Simulation summary

Crystal & Space group & Case & Theory & Remark & Result \\
\hline
amorphous ternary oxide containing gallium and zinc in a mole ratio of 5 to 1 & - & Ga atom (bonded to 5 O; 3.32 Å from the defect) at interstitial H (charge -1; as H on metal; nearest metals Ga at 1.5 Å, Ga at 2.5 Å, Ga at 2.8 Å, Ga at 2.9 Å and Ga at 2.9 Å) & DFT (r2SCAN) & such values missed their lab check; a learned potential made the glass; usually not the lowest form at this charge; includes a lasting rearrangement of the glass & C_Q(⁷¹Ga) -23.1 MHz; asymmetry η$_{Q}$ of the quadrupole coupling tensor 0.48 \\
reaction Si2H6* → 2 SiH3* on Ru/Si-terminated CsCl-type RuSi(110) precovered with 6.2 CO per nm² & - & periodic surface cell of 0.97 square nanometres & harmonic transition-state theory on optB88-vdW//rev-vdW-DF2 & the same calculation in rev-vdW-DF2 missed its lab check on clean surfaces' barriers & log10(k$_{rev}$/s⁻¹) at 300 °C, per site at unit coverages -6.1; common logarithm of the reaction probability per surface collision from the gas phase at 300 °C, layer blocking not included -6.8 \\
hexagonal Hf (hafnium) & P6$_{3}$/mmc & Cr interstitial defect (Cr$_{i}$) & PBEsol on r2SCAN geometries & not checked against measurements & dissolution energy of Cr, referenced to bulk Cr 2.57 eV \\
near-interfacial O_i defect in an a-HfO$_{2}$/a-SiO$_{2}$ stack & - & on the a-HfO$_{2}$ side, 3.4 Å from interface 2, bonds: 2 O at charge +2, 4 Hf at charge -2 & HISS & one site in one model; a metastable level in HSE06; the same calculation in HSE06 missed its lab check & thermodynamic transition level ε(0/-1) relative to the valence band maximum of amorphous HfO$_{2}$ 3.26 eV \\
gaseous Sc(acac)2Cl & - & acac: acetylacetonate & ωB97X-D3(BJ) & - & electric dipole magnitude 4.97 D \\
amorphous Ga-Zn oxide (Ga:Zn = 1:2) & - & O atom (bonded to 2 Ga and 1 Zn; 2.88 Å from the defect) at an O vacancy (charge +2; the missing O was bonded to 2 Ga and 2 Zn; nearest metals Zn at 2.1 Å, Ga at 2.5 Å, Ga at 2.6 Å, Ga at 2.6 Å and Zn at 2.7 Å) & LAK on r2SCAN geometries & such values missed their lab check; a learned potential made the glass & C_Q(¹⁷O) 4.15 MHz \\
a 4-atom Bi cluster on Ir(111) & - & lowest heaped or upright form & r2SCAN+rVV10 & - & minimum Bi-Bi interatomic distance in the cluster 3.03 Å; closest contact with a surface Ir atom 2.69 Å; net Bader charge of the cluster 1.35 e; sum of the Hirshfeld spin moments of the cluster atoms 0.0 μB; E$_{adh}$, frozen free-cluster reference (positive = bound) 8.27 eV \\
trigonal Al$_{3}$Ni$_{2}$ & P$\bar{3}$m1 & O at a vacancy of Ni near Ni on Al's site, replacing one 1a Al atom & DFT (r2SCAN) & it's magnetic in only some functionals & ΔV$_{rel}$, 180-site supercell -0.7 Å^3; distance from the point-defect atom to the closest aluminum atom 1.77 Å; QTAIM charge of the O defect atom -1.80 e \\